| Crystal | Space group | Case | Theory | Remark | Result |
|---|---|---|---|---|---|
| HfN | Fm-3m | Cl trapped at a vacancy of N, Cl next to 6 Hf and 12 N, including the vacancy's formation, Cl taken from HCl with release of H2, removed N referred to the pure element | RPBE on rescaled r2SCAN geometries | not checked against measurements | solution energy E_sol excluding zero-point energy 6.01 eV; ΔE_sol (with r2SCAN ZPE correction) 6.02 eV |
| trimolybdenum silicide (Mo3Si) | Pm-3n, No. 223 | Ga atom occupying a Si lattice site (Ga_Si) | DFT-r2SCAN | not checked against measurements | Ga impurity formation energy, referenced to bulk Ga and bulk Si 0.52 eV |
| RuSi | Pm-3m | Pd on Si's site, rich limits set by the pure elements or spontaneous vacancies, ignoring other compounds | RPBE on r2SCAN geometries | not checked against measurements; may not be converged with the cell's size | solution energy of Pd under Ru-rich conditions, relative to bulk Pd 1.22 eV; solution energy of Pd under Si-rich conditions, relative to bulk Pd 1.69 eV |
| iridium monosilicide (IrSi) | Pnma, No. 62 | Ge at an interstitial site (Ge_i) | RPBE on r2SCAN geometries | not checked against measurements; a lower, disordered structure isn't counted; it pushes an atom of Si off its site | solution energy of Ge relative to bulk Ge 2.33 eV |
| interstitially incorporated In in amorphous TiN | - | optimized from starting points in the largest free-volume pockets, avg. over sites | PBEsol on r2SCAN geometries | not checked against measurements; a learned potential made the glass; the glass settled further at some sites | solution energy relative to bulk In 1.44 eV |
| interstitially incorporated Si in amorphous Cu50Zr50 | - | optimized from starting points in the largest free-volume pockets, avg. over sites | DFT-r2SCAN | not checked against measurements; a learned potential made the glass | solution energy relative to bulk Si -1.17 eV; dissolution energy at the saddle point of the lowest-barrier hop, relative to bulk Si -0.27 eV |
| niobium disilicide (NbSi2) | P6_222, No. 180 | Bi atom occupying a Nb lattice site (Bi_Nb) | optB86b-vdW on r2SCAN geometries | not checked against measurements | Bi impurity formation energy, referenced to bulk Bi and bulk Nb 6.08 eV |
| TiSi | Pnma | interstitial Mn | PBEsol on r2SCAN geometries | not checked against measurements | solution energy of Mn relative to bulk Mn 2.70 eV |
| OsAl | Pm-3m | Ni on Os's site | optB86b-vdW on r2SCAN geometries | not checked against measurements | Ni impurity formation energy, referenced to bulk Ni and bulk Os -0.56 eV |
| interstitially incorporated Na in amorphous HfAl2O5 | - | defect charge +1, E_F at mid-gap, mean over cells (lowest-energy site in each) | PBEsol on r2SCAN geometries | not checked against measurements; a learned potential made the glass; the glass settled further in some cells | solution energy relative to bulk Na -1.45 eV; dissolution energy with respect to a free Na atom -2.60 eV |
| niobium monocarbide (NbC) | Fm-3m, No. 225 | Sn atom occupying a C lattice site (Sn_C) | optB86b-vdW on r2SCAN geometries | not checked against measurements | Sn impurity formation energy, referenced to bulk Sn and diamond 7.10 eV |
| interstitially incorporated Sb in amorphous Ru72B28 | - | optimized from starting points in the largest free-volume pockets, avg. over sites | DFT-r2SCAN | not checked against measurements; a learned potential made the glass | solution energy relative to bulk Sb 1.22 eV |
| interstitially incorporated Ir in amorphous Sc2O3 | - | defect charge +3, E_F at mid-gap, mean over cells (lowest-energy site in each) | DD-PBE0 on r2SCAN geometries | not checked against measurements; a learned potential made the glass | dissolution energy with respect to a free Ir atom -3.37 eV |
| rhodium silicide (RhSi) | Pnma, No. 62 | Sn at an interstitial site (Sn_i) | optB86b-vdW on r2SCAN geometries | not checked against measurements; it pushes an atom of Si off its site | solution energy of Sn relative to bulk Sn 3.30 eV |
| divanadium nitride (V2N) | P-31m, No. 162 | O trapped at a vacancy of N, lowest-energy N site, O coordinated by 6 V, vacancy formation energy included, O referenced to O2 gas and N to the pure element | r2SCAN+rVV10 on rescaled r2SCAN geometries | not checked against measurements | solution energy E_sol excluding zero-point energy -0.81 eV; ΔE_sol (with r2SCAN ZPE correction) -0.76 eV |
| titanium disilicide (TiSi2) | Cmcm, No. 63 | Zr atom occupying a Si lattice site (Zr_Si), most favorable crystallographically distinct site, rich conditions limited only by the pure elements or spontaneous vacancies, no other intermetallics or compounds included | PBEsol on r2SCAN geometries | not checked against measurements | solution energy of Zr under Ti-rich conditions, relative to bulk Zr 0.15 eV; solution energy of Zr under Si-rich conditions, relative to bulk Zr 1.16 eV |